DFT results

Q: What does r²SCAN give for In2Ni2Sr in I4/mmm?
A: The ΔHf is -0.2 eV/atom.

Task: estimate the HSE12 result for V2HfB6 in P6/mmm.
Answer: DOS within ~0.2 eV of EF 0.238 states/eV per atom, arithmetic mean of the Voigt and Reuss shear moduli 255.2 GPa, isotropic Young's modulus in the Voigt–Reuss–Hill (VRH) scheme 593.4 GPa, elastic tensor component C11 699.3 GPa, elastic tensor component C12 95.73 GPa and elastic tensor component C13 142.8 GPa

Task: estimate the GGA-PBEsol result for FeGa2Se4 in P-42m (remark: not the ground state; without LO-TO splitting).
Answer: highest optical phonon frequency at Γ 261 cm⁻¹

Q: What does BLYP give for AuTi4C2S in P-6m2 (remark: doubtful: it includes the strain energy of another functional's geometry)?
A: The ΔHf is -1.0 eV/atom.